DFT results

[r2SCAN + dilute-defect thermodynamics with r2SCAN vibrations] cubic AuAl2 (space group No. 225), Al vacancy defect (v_Al) (remark: this method missed its lab check on diffusion in compounds): log10 of the equilibrium defect site fraction (per lattice site) at 400 °C, on-stoichiometry = -11.2, log₁₀ of the thermal-equilibrium defect concentration per lattice site at 400 °C for an 0.2 at.% Al excess = -13.6, log₁₀ of the thermal-equilibrium defect concentration per lattice site at 400 °C for an 0.2 at.% Au excess = -8.7
[r2SCAN-D4//ωB97X-D3(BJ)] gas-phase dissociative electron attachment e⁻ + InH2(SiMe3) → InH2 + SiMe3⁻ (remark: not checked against measurements): thermochemical threshold at 0 K = 1.77 eV
[DFT-r2SCAN] monoclinic ZrO2 (space group No. 14), Si–F complex (Si_Zr–F_O), most stable geometry for each charge state (remark: not checked against measurements): relaxation volume in charge state +1 with the Fermi level at the valence band maximum = -2.5 Å^3, defect relaxation volume in charge state +1 at EF = E_CBM = -2.4 Å^3, rate of change of the formation energy with equibiaxial tensile strain in (001), charge +1, Fermi level at the top of the valence band = 196 meV/%, dE_f/dε (uniaxial stress ∥ [100], tensile ε > 0, q = +1, EF = E_VBM) = 57 meV/%
[ωB97M-V//r2SCAN+rVV10] NH3 adsorbate on Si(111) with a complete Si–H termination layer, 0.87 intact molecules per nm² (remark: not checked against measurements): adsorption energy (negative if bound) = -0.17 eV
[DFT-r2SCAN] magnesium- and silicon-codoped wurtzite Al0.75Sc0.25N, with 2.08% and 2.08% of cation sites occupied, respectively, relaxed lattice parameters and positions (zero stress), one Al34Sc12SiMgN48 SQS, no configurational averaging (remark: the same calculation in r2SCAN+rVV10 missed its lab check): ε∞ perpendicular to c = 4.77, electronic dielectric constant along [0001] = 4.99
[r2SCAN+rVV10] Zr(NEt2)4 adsorbed on α-cristobalite SiO2(101) with 4.9 single silanols per nm², coverage 0.61 per nm², reacted: ZrC16H42N4 (with H2 from the surface, on O) (remark: this method missed its lab check; other products may be lower): reactive chemisorption energy, gas-phase reference (negative = exothermic) = -2.56 eV
[LDA on rescaled PBEsol geometries] cubic RuAl (space group No. 221), [001]-oriented step edge on the (110) face, non-reconstructed, one atomic layer in height (remark: the same calculation in r2SCAN+rVV10 missed its lab check): E_step per unit length (extrapolated to L → ∞ from terrace widths L = 6.3–14.7 Å) = -125.9 meV/Å
[r2SCAN+rVV10] a 3-layer stack of MoSi2N4 in AbBcBbA CaAbAaC AcCbCcA stacking, sites lettered from the bottom, anions in capitals: lattice const. (fixed to the 1L value) = 2.891 Å
[transition-state theory on HSE06-D3(BJ)//r2SCAN+rVV10] a-Si3N4 with 4.3 NH2/nm² and 4.3 NH/nm², reaction N-H* + Ru(tmm)(CO)3 → N-Ru(CO)3(tmm·H)* (Ru(tmm)(CO)3 = tricarbonyl(trimethylenemethane)ruthenium) at a full inhibitor layer of 2,2,6,6-tetramethyl-3,5-heptanedione (enol) (bound by Hthd + NH2* → C11H19O2* + NH3; 1.7 per nm²), less one molecule per cell,, 1.16 nm² periodic slab, gas held at 10 Pa (remark: not checked against measurements; from a constrained structure, not a true saddle; its edge-sharing tetrahedra may be unusually reactive; one patch of a glass that a learned potential made; the product can fall back, so it assumes a further step that takes 1 s; the reference layer relaxed to a lower form; the slab has a lower form; the true top may be higher; with estimated vibrations): lg(r_net / s⁻¹) per site, competing pathways excluded, T = 150 °C = -11.9, lg(r_net / s⁻¹) per site, competing pathways excluded, T = 250 °C = -12.2, lg(r_net / s⁻¹) per site, competing pathways excluded, T = 350 °C = -12.4
[DFT-r2SCAN] cubic Al (space group No. 225), [110] compression with full transverse and shear relaxation (remark: not checked against measurements; in r2SCAN an instability sets in before the peak): σ_ideal/E = 1.074
[rev-vdW-DF2] Al(CH3)I(ads) → AlI(ads) + CH3(ads) on Al3Ti(110) with Al termination (remark: this method missed its lab check; the top lies below the separated reactants or products): energy barrier for the surface reaction from the adsorbed initial state = 0.46 eV
[optB88-vdW//r2SCAN+rVV10] amorphous TiO2 with 4.1 OH/nm², reaction O-H* + HfCl4 → O-HfCl3* + HCl at a full inhibitor layer of 3-hexyne (bound by hexyne + H* → C6H11*; 2.7 per nm²), simulation cell cross-section 1.46 nm² (remark: not checked against measurements; one patch of a glass that a learned potential made): final-state energy with products adsorbed, relative to reactants at infinite separation = -1.11 eV
[DFT-r2SCAN] one F atom replacing one O atom in amorphous In-Ga-Zn oxide (In:Ga:Zn atomic ratio 1:4:1), at the oxygen site whose three bonds to gallium measured 1.88, 1.89 and 2.00 Å before defect formation (remark: a learned potential made the glass; not checked against measurements; one site in one model; may include the glass's own relaxation; the ion has left its site, so it's more like an interstitial near a neutral vacancy; includes a lasting rearrangement of the glass): (+1/-1) charge transition level below the CBM = -0.69 eV
[ωB97M-V//r2SCAN+rVV10 with a CCSD(T) cluster correction] (2×1) phase of H-covered Ge(001), reaction H* + H* → H2(g) (recombinative desorption; both atoms leave one Ge atom) with both atoms from the first of two neighbouring top atoms that aren't dimerised (GeH-H and GeH-H), periodic surface cell, 2.56 nm² (remark: not checked against measurements; includes a rearrangement after desorption): product desorption energy = -0.08 eV
[HISS + one-dimensional multiphonon theory with HSE06 coupling] 4H-SiC (space group No. 186), Be substituting for C (Be_C), k configuration on the C sublattice, M(q = +1) = 3 μ_B, M(q = 0) = 2 μ_B (remark: one charge is never the lowest (negative U); the same atoms are lower as another defect; the spin is unsure; such values missed their lab check badly, and real capture can be far faster): hole-capture cross section of the 0 charge state at 300 K, direct multiphonon process = 1.7e-18 cm²
[r2SCAN ΔSCF on r2SCAN+rVV10 geometries] clean α-Al2O3(0001), C atom (in C4H10Ga; bonded to 2 H, C and Ga, and to Al of the surface) of reacted GaEt3 (split into C4H10Ga (on Al and O) and C2H5 (on Al)), areal coverage of 0.73 per square nanometer (remark: its lab check passed, but had no case like this; other products may be lower): C 1s XPS peak position on a binding-energy scale zeroed at the adsorbate-free surface's vacuum level and calibrated with one measured line = 289.53 eV